We ran r²SCAN ΔSCF on r²SCAN+rVV10 geometries on a C atom (bonded to 3 H and N; one of 8 alike) of intact adsorbed Sn(NMe2)4 on amorphous HfO2 with 6.7 OH per nm² (coverage 0.84 per nm²) (remark: its lab check passed, but had no case like this; one small patch, and a learned potential made the glass; at best metastable, as a reacted form is lower; a bond of the surface opens) and found that its C 1s core-level binding energy (CLBE, from the surface's pre-adsorption vacuum level, aligned to one measured peak) is 290.44 eV.
We ran PBEsol ΔSCF on r²SCAN+rVV10 geometries on a C atom (bonded to 2 H, O and C) of intact adsorbed EtOH on bare AlN(10-10) (coverage 1.08 per nm²) (remark: its lab check passed, but had no case like this; at best metastable, as a reacted form is lower) and found that its C 1s core-level binding energy (CLBE, from the surface's pre-adsorption vacuum level, aligned to one measured peak) is 292.23 eV.
We ran r²SCAN ΔSCF on r²SCAN+rVV10 geometries on a C atom (in CO2; bonded to 2 O, and to C of the surface) of reacted CO2 (turned into C2H3O2 (with CH3 from the slab, on Si)) on Si(111), with one CH3 on each top Si atom (coverage 0.87 per nm²) (remark: other products may be lower; less sure, as electrons probably drifted into a level that the hole pulls down) and found that its C 1s core-level binding energy (CLBE, from the surface's pre-adsorption vacuum level, aligned to one measured peak) is 292.08 eV.
We ran r²SCAN ΔSCF on r²SCAN+rVV10 geometries on a C atom (in C4H9S; bonded to 2 H and 2 C; one of 2 alike) of reacted BuSH (split into C4H9S (on Ru) and H (on Ru)) on adsorbate-free Ru (0001) facet (adsorbed at a surface density of 0.99 × 10¹⁴ per cm²) (remark: its lab check passed, but had no case like this; other products may be lower) and found that its C 1s core-electron binding energy (CEBE) from E_F on a scale anchored to one measured line is 284.50 eV.
When a C atom (in CH3O2S; bonded to 3 H and S) of reacted MeSO3H (split into CH3O2S (on W) and OH (on W)) on bare W(110) (coverage 0.88 per nm²) is calculated with RPBE ΔSCF on r²SCAN+rVV10 geometries (remark: its lab check passed, but had no case like this; other products may be lower), the C 1s core-electron binding energy (CEBE) from E_F on a scale anchored to one measured line is 285.18 eV.
We ran PBEsol ΔSCF on r²SCAN+rVV10 geometries on a C atom (in C10H24MoN3; bonded to 3 H and C; one of 6 alike) of reacted Mo(NtBu)2(NMe2)2 (split into C10H24MoN3 (on Mo) and C2H6N (on Mo)) on adsorbate-free Mo (110) facet (adsorbed at a surface density of 0.65 × 10¹⁴ per cm²) (remark: its lab check passed, but had no case like this; other products may be lower) and found that its C 1s core-electron binding energy (CEBE) from E_F on a scale anchored to one measured line is 284.75 eV.
When a C atom (bonded to O and 2 C) of intact adsorbed acetylacetone (enol) on TiSi2(001) (Strukturbericht C54, clean surface) (adsorbed at a surface density of 0.64 × 10¹⁴ per cm²) is calculated with RPBE ΔSCF on r²SCAN+rVV10 geometries (remark: its lab check passed, but had no case like this; the thin slab distorts; the surface is metastable, as it has a lower form), the C 1s core-electron binding energy (CEBE) from E_F on a scale anchored to one measured line is 286.04 eV.
We ran PBEsol ΔSCF on r²SCAN+rVV10 geometries on a C atom (bonded to 3 H and C; one of 12 alike) of gaseous tetrakis(tert-butoxo)hafnium (Hf(OtBu)4) (isolated molecular species) (remark: its lab check passed, but lacked some of these elements) and found that its binding energy E_b of the carbon 1s level with respect to the vacuum level on a scale anchored to one measured peak is 290.06 eV and its C 1s core-level shift with respect to C bound to 4 H atoms in gaseous CH4 is -0.78 eV.
We ran r²SCAN ΔSCF on r²SCAN+rVV10 geometries on a C atom (in C5H13O2Si; bonded to 2 H and 2 C) of the adsorbed product of the step O-H* + Si(nPr)(OMe)3 → O-Si(nPr)(OMe)2* + MeOH on α-cristobalite SiO2(101) with 4.9 Q³ silanols/nm² (adsorbed at a surface density of 0.61 × 10¹⁴ per cm²) (remark: its lab check passed, but had no case like this; the product may have lower forms) and found that its C 1s core-level binding energy (CLBE, from the surface's pre-adsorption vacuum level, aligned to one measured peak) is 290.55 eV.
When a C atom (bonded to 3 H and C; one of 4 alike) of intact adsorbed SiH3(NiPr2) on bare, unpassivated (0001) surface of the α polymorph of Al2O3 (adsorbed at a surface density of 0.73 × 10¹⁴ per cm²) is calculated with r²SCAN ΔSCF on r²SCAN+rVV10 geometries (remark: its lab check passed, but had no case like this; at best metastable, as a reacted form is lower), the C 1s core-level binding energy (CLBE, from the surface's pre-adsorption vacuum level, aligned to one measured peak) is 289.82 eV.
When a C atom (bonded to 2 C and N) of intact adsorbed aniline on RuAl(110) (clean surface) (adsorbed at a surface density of 1.00 × 10¹⁴ per cm²) is calculated with PBEsol ΔSCF on r²SCAN+rVV10 geometries (remark: its lab check passed, but had no case like this), the C 1s core-electron binding energy (CEBE) from E_F on a scale anchored to one measured line is 285.39 eV.
When a C atom (bonded to 3 H and C) of gaseous ethanol (EtOH) (isolated molecular species) is calculated with RPBE ΔSCF on r²SCAN+rVV10 geometries, the binding energy E_b of the carbon 1s level with respect to the vacuum level on a scale anchored to one measured peak is 290.71 eV and the C 1s core-level shift with respect to C bound to 4 H atoms in gaseous CH4 is -0.13 eV.
We ran PBEsol ΔSCF on r²SCAN+rVV10 geometries on a C atom (in C10H8Co; bonded to H, 2 C and Co; one of 8 alike) of reacted CoCp2 (split into C10H8Co (on Co) and 2 × H (on Co)) on adsorbate-free Co (0001) facet (adsorbed at a surface density of 1.19 × 10¹⁴ per cm²) (remark: its lab check passed, but had no case like this; other products may be lower) and found that its C 1s core-electron binding energy (CEBE) from E_F on a scale anchored to one measured line is 284.67 eV.
When a C atom (bonded to 3 H and N; one of 8 alike) of intact adsorbed Zr(NMe2)4 on bare TiN(100) (coverage 0.86 per nm²) is calculated with PBEsol ΔSCF on r²SCAN+rVV10 geometries (remark: its lab check passed, but had no case like this; the hole is probably overscreened in this small cell), the C 1s core-electron binding energy (CEBE) from E_F on a scale anchored to one measured line is 286.45 eV.
When a C atom (in a molecule with no bond to the surface; bonded to 2 O and C) of intact adsorbed acetic acid on β-Si3N4(0001) with 6.0 NH2 and 6.0 NH per nm² (coverage 0.67 per nm²) is calculated with PBEsol ΔSCF on r²SCAN+rVV10 geometries (remark: its lab check passed, but had no case like this; less sure, as electrons probably drifted into a level that the hole pulls down), the C 1s core-level binding energy (CLBE, from the surface's pre-adsorption vacuum level, aligned to one measured peak) is 292.76 eV.
We ran PBEsol ΔSCF on r²SCAN+rVV10 geometries on a C atom (in C6H14NSi; bonded to H, N and 2 C; one of 2 alike) of reacted SiH3(NiPr2) (split into C6H14NSi (on Ir and O), 2 × H (on Ir) and OH (with O from the slab, with no bond to the surface)) on Ir(111)-(2×2)-O (θ = 1/4, fcc sites) (adsorbed at a surface density of 0.98 × 10¹⁴ per cm²) (remark: its lab check passed, but had no case like this; other products may be lower) and found that its C 1s core-electron binding energy (CEBE) from E_F on a scale anchored to one measured line is 284.72 eV.
When a C atom (in CH3; bonded to 3 H, and to 3 Rh of the surface) of reacted AlMe2(OiPr) (split into C4H10AlO (on Rh) and CH3 (on Rh)) on bare Rh(111) (coverage 1.01 per nm²) is calculated with r²SCAN ΔSCF on r²SCAN+rVV10 geometries (remark: its lab check passed, but had no case like this; other products may be lower), the C 1s core-electron binding energy (CEBE) from E_F on a scale anchored to one measured line is 284.08 eV.
We ran HSE06 ΔSCF on r²SCAN+rVV10 geometries on a C atom (in C9H24HfN3; bonded to 3 H and C; one of 3 alike) of the adsorbed product of the step O-H* + Hf(NEtMe)4 → O-Hf(NEtMe)3* + HNEtMe on hydroxylated (111)-oriented slab of bixbyite In2O3 with 3.4 bridged OH groups per nm² (adsorbed at a surface density of 0.56 × 10¹⁴ per cm²) (remark: its lab check passed, but had no case like this; the product may have lower forms) and found that its C 1s core-level binding energy (CLBE, from the surface's pre-adsorption vacuum level, aligned to one measured peak) is 288.68 eV.
When a C atom (in C5HF6O2; bonded to H and 2 C) of reacted hexafluoroacetylacetone (enol) (split into C5HF6O2 (on Zr) and H (on O)) on ZrO2(-111) (monoclinic, clean surface) (adsorbed at a surface density of 0.75 × 10¹⁴ per cm²) is calculated with r²SCAN ΔSCF on r²SCAN+rVV10 geometries (remark: its lab check passed, but had no case like this; other products may be lower), the C 1s core-level binding energy (CLBE, from the surface's pre-adsorption vacuum level, aligned to one measured peak) is 290.31 eV.
When a C atom (in C2H5Zn; bonded to 3 H and C) of the adsorbed product of the step O-H* + ZnEt2 → O-ZnEt* + C2H6 on ZnO(0001) (wurtzite, hydroxylated, 5.6 bridging OH/nm²) (adsorbed at a surface density of 0.92 × 10¹⁴ per cm²) is calculated with r²SCAN ΔSCF on r²SCAN+rVV10 geometries (remark: its lab check passed, but had no case like this; the slab has an unscreened polarization field; the slab's own field lowers the top's lines by roughly 0.2 eV against the substrate's; the product may have lower forms), the C 1s core-level binding energy (CLBE, from the surface's pre-adsorption vacuum level, aligned to one measured peak) is 288.21 eV.
When a C atom (in C5MoO5; bonded to O and Mo; one of 5 alike) of reacted Mo(CO)6 (split into C5MoO5 (on Ni and Si) and CO (on Ni)) on bare (010) surface of NiSi (space group Pnma, b < a and b < c) (adsorbed at a surface density of 0.89 × 10¹⁴ per cm²) is calculated with PBEsol ΔSCF on r²SCAN+rVV10 geometries (remark: its lab check passed, but had no case like this; the thin slab distorts; the surface is metastable, as it has a lower form; other products may be lower), the C 1s core-electron binding energy (CEBE) from E_F on a scale anchored to one measured line is 286.20 eV.
We ran RPBE ΔSCF on r²SCAN+rVV10 geometries on a C atom (bonded to 2 H, C and Zn; one of 2 alike) of gaseous diethylzinc (ZnEt2) (isolated molecular species) (remark: its lab check passed, but lacked some of these elements) and found that its binding energy E_b of the carbon 1s level with respect to the vacuum level on a scale anchored to one measured peak is 289.43 eV and its C 1s core-level shift with respect to C bound to 4 H atoms in gaseous CH4 is -1.41 eV.
When a C atom (in CH4AlO; bonded to 3 H and Al) of the adsorbed product of the step O-AlMe2* + H2O → O-AlMe(OH)* + CH4 (earlier: AlMe3 monomer binds at O-H and loses Me as CH4) on amorphous InGaZnO4 with 6.9 OH per nm² (coverage 0.86 per nm²) is calculated with PBEsol ΔSCF on r²SCAN+rVV10 geometries (remark: its lab check passed, but had no case like this; one small patch, and a learned potential made the glass; the surface is metastable, as it has a lower form; the product may have lower forms), the C 1s core-level binding energy (CLBE, from the surface's pre-adsorption vacuum level, aligned to one measured peak) is 287.90 eV.